## devitrite (Ca3Na2Si6O16), substitutional aluminum on the silicon site (AlSi), site 2i at 0.11 0.9 0.86
r2SCAN with HSE06 band edges results
remark: further charges may be stable
no. of unpaired e⁻ (charge 0): 1
no. of unpaired e⁻ (charge -1): 0.00

## (0001)-oriented Ni7La2 surface [R-3m], terminated by a half layer of Ni, with La beneath
r2SCAN results
site-projected magnetic moment of the outermost Ni atoms: 0.16 μB